DFT results

## HfO2 in Pca21, Y on Hf's site next to interstitial H, charge +1, spin 1/2, about C1 symmetry, nucleus: Y with 8 O at 2.14 to 3.06 Å and 1 H at 2.75 Å, part of the defect, 2.39 Å from the atom with the most spin
DD-PBE0 on HSE06 geometries results
remark: the electron may be partly the host's own
Voronoi spin population of the atom: -0.001 electrons

## 4H-SiC in P6₃mc, complex of a C-on-Si antisite and an O atom occupying a C lattice site, 4H polytype, charge +1, spin 1/2, on the hexagonal site of C and the quasi-cubic site of Si, about Cs symmetry, nucleus: Si with 4 C at 1.87 to 1.93 Å, 3.04 Å from the atom with the most spin, mean of 2 alike
DD-PBE0 on HSE06 geometries results
Voronoi spin population of the atom: 0.018 electrons

## baddeleyite (ZrO₂), Nb atom occupying a Zr lattice site, charge 0, spin 1/2, about C1 symmetry, nucleus: Zr with 7 O at 2.05 to 2.28 Å, 3.43 Å from the atom with the most spin
DD-PBE0 on HSE06 geometries results
Voronoi spin population of the atom: 0.008 electrons

## diamond cubic Si in Fd-3m, Au on Si's site next to interstitial Mn, charge 0, spin 2, about Cs symmetry, nucleus: Si with 4 Si at 2.33 to 2.36 Å, 4.83 Å from the atom with the most spin, mean of 2 alike
r²SCAN on HSE06 geometries results
remark: sensitive to the k-mesh
Voronoi spin population of the atom: 0.023 electrons

## ordered Hf₀.₅Zr₀.₅O₂ in Pc, complex of a Si atom occupying a Hf lattice site and a Ta atom occupying a Hf lattice site, polar orthorhombic phase, Hf and Zr in alternate (001) planes, charge 0, spin 1/2, about C1 symmetry, nucleus: Si with 4 O at 1.64 to 1.69 Å, part of the defect, 4.16 Å from the atom with the most spin
DD-PBE0 on HSE06 geometries results
remark: this charge is never the stable one
Voronoi spin population of the atom: 0.000 electrons